Q: What does GGA-PBEsol give for the band of the bend of OH bonded to Si (mixed with the Si-O stretch of OH bonded to Si; motion of the slab's own bonds; the 3rd highest in wavenumber of 3 such; one mode per cell) at the reacting site after the step O-H* + SiH3(NiPr2) → O-SiH3* + HNiPr2 on amorphous SiO2 with 4.1 OH per nm² (1.5 nm² cell) (remark: not checked against measurements; one small patch, and a learned potential made the glass; the product may have lower forms; less sure, as it couples to atoms that were held)?
A: The IR band intensity per simulation cell (electric field along the surface normal) is 23 km/mol.

Q: What does PBE0-D3(BJ)//ωB97X-D3(BJ) give for the reactant complex of the gas-phase protolysis Ni(acac)2 + HCl → Ni(acac)Cl + Hacac (triplet; Hacac: acetylacetone (enol), acac: acetylacetonate) (remark: not checked against measurements; a ground state's spin is unsure)?
A: The enthalpy minus the summed enthalpies of the isolated reactants, all at 298 K is -36.5 kJ/mol.

Q: What does RPBE give for substitutional Mn on the Ir site at the Σ3 (112)[1-10] symmetric tilt grain boundary of CsCl-type IrAl (1 solute atom per 0.88 nm²) (remark: not checked against measurements)?
A: The Rice-Wang ΔW_sep per solute, most favorable free-surface site on either side of the fracture (< 0 embrittling) is -0.99 eV.

Task: estimate the GGA-PBEsol result for layered hexagonal (held flat) GaN with Hf on 6.25% of the cation sites and compensating vacancies on 2.08% of the cation sites (stress-free, one quasi-random Ga44Hf3N48 cell) (remark: not checked against measurements).
Answer: cell length a 3.327 angstrom and c-axis length 4.742 angstrom

Task: estimate the ωB97M-V//ωB97X-D3(BJ) result for dissociative electron ionization of gaseous RuH2(CO)2 to CO, rearranged RuH2(CO)⁺ and 2e⁻ (remark: not checked against measurements; unsure, as CCSD(T) disagrees; a ground state's spin is unsure).
Answer: thermochemical onset at 0 K 9.53 eV

Task: estimate the transition-state theory on HSE06-D3(BJ)//r2SCAN+rVV10 with a CCSD(T) cluster correction result for the reaction GeH3CH3(g) → GeH2CH3* + H* (dissociative adsorption) at the two atoms of one dimer (bare Si and bare Si) on otherwise H-covered Si(001)-2×1 (2.36 nm² cell) (remark: r2SCAN+rVV10 missed its lab check on barriers).
Answer: log₁₀ of the first-order rate constant for reaction from the adsorbed state, in s⁻¹, at 800 °C 10.2 and log₁₀ of the first-order rate constant for reaction from the adsorbed state, in s⁻¹, at 1000 °C 10.5

Task: estimate the r²SCAN result for an O atom (bonded to 3 Ga; 3.45 Å from the defect) (the lower in coupling of 2 such) at an O vacancy holding one H (charge -1; as H on metal; the missing O was bonded to 4 Ga; nearest metals Ga at 1.2 Å, Ga at 1.5 Å, Ga at 3.2 Å, Ga at 3.4 Å and Ga at 3.4 Å) in amorphous Ga2O3 (remark: such values missed their lab check; a learned potential made the glass; metals trap two of the electrons, and in HSE06 such forms are almost never as stable as charge +1).
Answer: ¹⁷O NMR quadrupolar coupling parameter C_Q 4.27 MHz and quadrupolar asymmetry 0.62

Task: estimate the LDA result for an anatase TiO2 supercell of 8 formula units with 1 Al and 1 V substituting for Ti (lowest-energy configuration found, relaxed to zero stress, space group P-42m, parent anatase axes with a ≤ b, single domain at 0 K and constant strain) (remark: the same calculation in r2SCAN+rVV10 missed its lab check; functionals disagree on whether it's polar).
Answer: lowest principal value of the static dielectric constant κ 31.8, intermediate principal static relative permittivity 71.6 and largest eigenvalue of the static dielectric tensor 71.6

Task: estimate the r2SCAN ΔSCF result for an In atom (neighbours O at 2.13, 2.14, 2.15, 2.27 and 2.28 Å; H at 1.90 Å; nearest metal Ga at 3.12 Å; 1.9 Å from the defect) at interstitial H (charge -1; as H on metal; nearest metals In at 1.9 Å, Zn at 1.9 Å, Zn at 2.5 Å, In at 3.2 Å and In at 3.3 Å) in amorphous phase of InGaZnO4 (3 K/ps quench) (remark: not checked against measurements; a learned potential made the glass; usually not the lowest form at this charge; includes a lasting rearrangement of the glass; without the cell's charged background, about 0.2 eV higher per unit of positive charge).
Answer: In 3d core-level binding energy shift relative to the In average in the defect-free film -0.35 eV

Task: estimate the RPBE//rev-vdW-DF2 result for an adlayer of atomic N on Si-terminated tetragonal WSi2(112) (1.24 nm² cell) (remark: not checked against measurements; the surface itself rearranges).
Answer: mean formation energy per adsorbate at 4.8 per nm², against N2(g) -0.49 eV, mean formation energy per adsorbate at 7.2 per nm², against N2(g) -0.42 eV and mean formation energy per adsorbate at 9.6 per nm², against N2(g) -0.32 eV

Task: estimate the DD-PBE0 on HSE06 geometries result for a nitrogen-site vacancy adjacent to antisite oxygen on the nitrogen sublattice in sinoite (Si2N2O) (charge +1, spin 1/2, about C1 symmetry, nucleus: Si with 1 O at 1.62 Å and 2 N at 1.71 to 1.73 Å, 3.31 Å from the atom with the most spin) (remark: this charge is never the stable one).
Answer: Voronoi spin population of the atom 0.161 electrons

Q: What does CCSD(T)//ωB97X-D3(BJ) give for the gas-phase dissociation WCl3Br → WCl3 + Br (remark: not checked against measurements)?
A: The BDE at 0 K is 3.13 eV.